Simulation summary

Crystal	Space group	Theory	Calculated absorption onset energy minus bandgap [eV]	Direct absorption onset at α = 10 μm⁻¹ [eV]	α_direct at λ = 589 nm [per μm]	η_max of an ideal 0.5 μm thick solar cell (direct transitions only) [%]
MoPd2O6	#136	r2SCAN shifted to the HSE06 gap	0.30	1.19	67	21.3
PtCuBiSe3	#19	r2SCAN shifted to the HSE06 gap + spin-orbit coupling	0.06	1.15	56	24.9
Ag(C8H6ON4S)(PF6)	#8	r2SCAN+rVV10 shifted to the HSE06 gap	0.02	4.72	0.00	8.3
Ca3K3IO8	#166	r2SCAN shifted to the HSE06 gap	0.27	5.71	0.00	9.4
PdBiBa2O6	#12	r2SCAN shifted to the HSE06 gap	0.17	1.91	24	25.5
HgCrBr3	R-3	r2SCAN+U+rVV10 shifted to the HSE06 gap	0.11	2.04	9.1	23.4
UCe2Na2S6	#12	r2SCAN+rVV10 shifted to the HSE06 gap	0.09	2.82	0.00	7.1
YS2Cl2	P-1	r2SCAN+rVV10 shifted to the HSE06 gap	0.11	3.51	0.00	4.9